Simulation summary

Crystal & Space group & System & Theory & Remark & Result \\
\hline
LiBaH3 & Pm-3m & - & LDA & - & volume 11.8 Å3/atom \\
ordered Si0.25Ge0.75C & P-43m, cubic & - & PBEsol & - & volume 11.5 Å3/atom \\
pyrite-type PtP2 & - & - & PBEsol & - & ΔE_f -0.77 eV per atom \\
ordered PbZr0.5Ti0.5O3 & Pm, monoclinic & neutral vacant O site (Va_{O}) (next to 2 Zr), 30-atom cell, from the pure elements & r2SCAN & - & formation energy E_f 5.63 eV \\
ordered CaBe2As0.5P1.5 & Cm, monoclinic & - & PBE & - & calculated energy gap 0.66 eV \\
InN & - & (110)-oriented film, about 11 Å thick & PBEsol & - & IP 5.29 eV \\
VPtNi & Imm2, orthorhombic & - & MACE-MPA-0 (machine-learned potential) & - & ΔE_f -0.43 eV per atom \\
TaWMo2Se8 & P-6m2, hexagonal & Sb dopant on a Mo site (Sb_{Mo}), 25% Sb & PBE+rVV10L & - & electronic density of states near the Fermi level (within about 0.4 eV) 0.264 states/eV per atom \\
(11-20) ordered In0.5Al0.5As0.5Sb0.5 surface & P3m1, trigonal & 10.8 Å film & PBEsol & - & mean nearest-neighbour distance 2.544 Å; distance between the top and bottom atomic planes of the slab 9.221 Å; shortest nearest-neighbor distance 2.412 Å \\
TiSiC2 & P3m1 & (11-20) surface, 9.7 Å film & PW91 & doubtful: it includes the strain energy of another functional's geometry & γ_surf 1.83 J/m2 \\
ordered AlP0.5As0.25Sb0.25 & P-42m, tetragonal & Ge dopant on a P site (Ge_{P}), 1 in 8 & SevenNet-0 (machine-learned potential) & - & substitution energy E_sub 1.25 eV \\
CaCuP & P63/mmc, hexagonal & neutral vacant P site (Va_{P}), 24-atom cell & PBEsol & - & average outward displacement of the defect's nearest neighbors 0.116 Å; maximum displacement of a host atom from its unrelaxed position 0.116 Å \\
(001) ordered RuSbTe0.5S0.5 surface & P21, monoclinic & 12.0 Å film & PBE & - & mean nearest-neighbour distance 2.466 Å; distance between the top and bottom atomic planes of the slab 10.99 Å; shortest nearest-neighbor distance 2.242 Å \\
ordered MoS0.5Se1.5 & P-3m1, trigonal & neutral S-on-Mo antisite (S_{Mo}) (next to 3 S and 3 Se), 36-atom cell, from the pure elements & LDA & doubtful: it includes the strain energy of another functional's geometry & formation energy E_f 5.45 eV \\
half-Heusler TiPtSn & - & Ta dopant on a Ti site (Ta_{Ti}), 1 in 8 & r2SCAN & doubtful: it includes the strain energy of another functional's geometry & substitution energy E_sub 1.74 eV \\
B2NP & R3m, rhombohedral & neutral H at an interstitial site (H_{i}), 28-atom cell, from the pure elements & PBE & doubtful: it includes the strain energy of another functional's geometry & formation energy E_f 1.23 eV \\
LuBa2Cu3O6 & P4/mmm, tetragonal & - & PBEsol & - & electronic density of states near the Fermi level (within about 0.4 eV) 0.380 states/eV per atom \\
In4NPAs2 & R3m & - & r2SCAN & - & calculated energy gap 0.00 eV \\
(10-10) AgAl surface & R-3m, rhombohedral & 6.7 Å film & WC & - & electronic density of states near the Fermi level (within about 0.2 eV) 0.315 states/eV per atom \\
PtS2 & - & sheet & HSE06 & - & IP 7.03 eV \\
ordered SnS1.5Se0.5 & R-3m, rhombohedral & Br dopant on a Se site (Br_{Se}), 1 in 4 & PBEsol+D3(BJ) & - & calculated widest DOS gap near the Fermi level E_F 0.738 eV; calculated occupied-unoccupied gap 0.000 eV \\
Al2O3 & - & (0001)-oriented film, about 13 Å thick, with Ga for the outermost Al & PBEsol & - & calculated energy gap 4.00 eV \\
CaBe2CS & P3m1 & (11-20) surface, 6.9 Å film & WC & - & IP 3.31 eV \\
(10-10) 2H-SiC surface & - & 5.3 Å film, hydrogen-capped & PBEsol & - & EA 1.78 eV \\